DFT results

Ba₂Cd₂Bi₃ intermetallic (C2/m, monoclinic) by r²SCAN+rVV10 => net magnetic moment μ 0.0 μB/atom
CuFeO3 (R-3) by HSE06 (remark: without scattering by spins) => BTE-calculated a-axis lattice thermal conductivity κ_L at room temperature at the HSE06 level 14.70 W/(m·K), κ_lat along the b axis at room temperature from the phonon Boltzmann equation in HSE06 14.70 W/(m·K), BTE-predicted c-direction phonon thermal conductivity κ_ph at room temperature in HSE06 15.03 W/(m·K), HSE06-BTE average κ_lat at room temperature with no isotope scattering 14.89 W/(m·K), lattice thermal conductivity (LTC) along the highest-LTC direction, HSE06-BTE, 300 K 15.03 W/(m·K)
Pd₂As (palladium arsenide) (Cmc2₁, orthorhombic) by r2SCAN => bulk modulus K 125 GPa
MnTi₂O₆ (manganese titanium oxide) (C2/m, monoclinic) by r²SCAN+U => mean atomic volume 9 A^3/atom
Ta4AlC3 (P63/mmc), (10-12) surface by r2SCAN => γ_surf 2.4 J/m2
HgZnS2 (R3m) by HSE06+D3, of the electrons alone, at long wavelengths => optical anisotropy Δn 0.051, refraction index 2.503
Ta₂Fe₃Ga intermetallic (P6₃/mmc, hexagonal) by r2SCAN => crystallographic density D_x 12.17 g/cm³, energy above the lowest-energy combination of other phases -40 meV atom⁻¹, E_coh 5.65 eV atom⁻¹, electronic density of states at the Fermi level N(E_F) 0.67 per eV per atom
Cd2SeS (I-42d) by r²SCAN+rVV10 => net magnetic moment μ 0.0 μB/atom
Ca5NbN5 (Pbcm) by r2SCAN => lattice thermal conductivity along the a axis at room temperature from the Boltzmann transport equation with r2SCAN 4.07 W/(m·K), r2SCAN lattice thermal conductivity κ_L in the b direction at room temperature from the phonon Boltzmann equation 3.70 W/(m·K), lattice contribution to the c-axis thermal conductivity at room temperature from Boltzmann transport theory at the r2SCAN level 5.24 W/(m·K), cutoff MFP giving half of the total lattice thermal conductivity at room temperature by the BTE with the r2SCAN meta-GGA 30.0 nm, κ_L (avg., isotopically pure, 300 K, r2SCAN-BTE) 4.40 W/(m·K), four-phonon scattering rate of heat-carrying phonons normalized to their total rate at room temperature (Boltzmann equation, r2SCAN functional) 4.7 %
Sc₂ZrTe₄ (scandium zirconium telluride) (C2/m, monoclinic) by HSE06 with spin-orbit coupling => HSE06 band gap including spin–orbit coupling 0.00 eV, signed inversion gap at the HSE06 level (positive if normal, negative if inverted) 0.73 eV
Sr₂SiS₄ (P2₁, monoclinic) by r2SCAN => enthalpy of formation -1.8 eV atom⁻¹
BiTa3O9 (P21/m) by HSE06 => calculated smallest direct band-gap energy E_g,dir 4.31 eV
MnRhZn₆ intermetallic (P4/mmm, tetragonal), (113) slab by r2SCAN => γ_surf 1.3 J/m2
ZrGe₂O₆ (P-31m, trigonal) by r²SCAN+rVV10 => bulk modulus K 240 GPa
Fe₃Ni₅ intermetallic (Cmmm, orthorhombic) by r2SCAN => net magnetic moment μ 1.5 μB/atom
NiRh2S4 (Fd-3m) by r2SCAN => net magnetic moment μ 0.0 μB/atom
BeGeP₂ (I-42d, tetragonal) by Boltzmann equation in r²SCAN => proportion of κ_L due to wave-like phonon tunnelling at room temperature (Boltzmann equation, r2SCAN) 0.36 %, κ_L anisotropy (max/min) at room temperature from the r²SCAN phonon BTE 1.05, smallest eigenvalue of the κ_L tensor at room temperature (r2SCAN-BTE) 66.38 W/(m·K), r2SCAN BTE mode-averaged phonon linewidth normalized by frequency at room temperature 0.21 %, average κ_L at room temperature (BTE, r2SCAN) 67.59 W/(m·K)
ordered GaTe₀.₅Se₀.₅ (P-6m2, hexagonal) by r²SCAN+rVV10 => net magnetic moment μ 0.0 μB/atom
Cu₂BeSnS₄ (copper beryllium tin sulfide) (I-42m, tetragonal) by Boltzmann equation in r²SCAN+rVV10 => κ_L anisotropy (max/min) at room temperature from the r²SCAN phonon BTE 1.09, smallest eigenvalue of the κ_L tensor at room temperature (r2SCAN-BTE) 7.41 W/(m·K), r2SCAN+vdW average phonon linewidth-to-frequency ratio at room temperature 2.2 %, average κ_L at room temperature (BTE, r2SCAN) 7.83 W/(m·K)
Ta₂Mo₂O₁₁ (tantalum molybdenum oxide) (R-3m, rhombohedral), (0001) slab by r²SCAN+rVV10 => ionisation energy 9.0 eV
CaIn2F8 (P21/c), element: F by the Bethe-Salpeter equation for an X-ray absorption spectrum (on r²SCAN's bands) (remark: at one of F's 4 sites) => X-ray absorption cross section at the first maximum of the fluorine K edge from the Bethe–Salpeter equation 1.26 Mb
Bi₄Sb₃Te (Pm, monoclinic) by PBEsol => intrinsic (phonon-limited) resistivity along the easy transport direction at room temperature 21.07 μΩ-cm, resistivity anisotropy ρ_max/ρ_min 1.92, resistivity due to phonon scattering at 77 K, calculated with Ziman's formula 6.26 μΩ-cm, temperature coefficient of resistivity (TCR) due to electron-phonon scattering at room temperature 0.339 % per K, Drude relaxation time at room temperature 4.5 fs, PBEsol plasma energy 6.28 eV
KCuHfS3 (Cmcm), (010) surface by r2SCAN => ionisation energy 2.0 eV
ordered Ba₀.₅Sr₀.₅O (R-3m, rhombohedral) by Boltzmann equation in r²SCAN => proportion of κ_L due to wave-like phonon tunnelling at room temperature (Boltzmann equation, r2SCAN) 5.71 %, κ_L anisotropy (max/min) at room temperature from the r²SCAN phonon BTE 1.02, smallest eigenvalue of the κ_L tensor at room temperature (r2SCAN-BTE) 3.94 W/(m·K), r2SCAN BTE mode-averaged phonon linewidth normalized by frequency at room temperature 4.65 %, r²SCAN-calculated mean κ_ph at room temperature 3.96 W/(m·K)